{"compound": "SiO₂(101) surface (α-cristobalite) bearing 4.9 OH/nm² as single silanols", "system": "reaction Hf-O-H* + SiCl4 → Hf-O-SiCl3* + HCl (next cycle's ligand exchange; following O-H* + HfCl4 → O-HfCl3* + HCl and then O-HfCl3* + H2O → O-HfCl2(OH)* + HCl and then O-HfCl2(OH)* + H2O → O-HfCl(OH)2* + HCl and then O-HfCl(OH)2* + H2O → O-Hf(OH)3* + HCl; the grafted Hf is bonded to one O and one OH of the surface), 1.63 nm² surface cell", "method": "transition-state theory on r2SCAN+rVV10", "remark": "this method missed its lab check on barriers", "log10 of the rate constant of crossing the barrier in s⁻¹ (from an intermediate, 300 °C)": 4.4, "log10 of the rate constant of crossing the barrier in s⁻¹ (from an intermediate, 400 °C)": 5.6}
{"compound": "Si(110) with a monolayer of H (one on each outermost Si atom)", "system": "etch step (*Si)(*SiH)2SiH + HF(g) + HF(g) → (*Si)(*SiH)2SiF + HF(g) + H2(g) (HF replacing H, with a second HF as the proton's relay), 1.25 nm² surface cell", "method": "transition-state theory on r2SCAN+rVV10", "remark": "this method missed its lab check on barriers", "log10 of the rate constant of crossing the barrier in s⁻¹ (from the adsorbed state, 25 °C)": -8.3, "log10 of the rate constant of crossing the barrier in s⁻¹ (from the adsorbed state, 250 °C)": 0.0, "log10 of the rate constant of crossing the barrier in s⁻¹ (from the adsorbed state, 600 °C)": 4.3}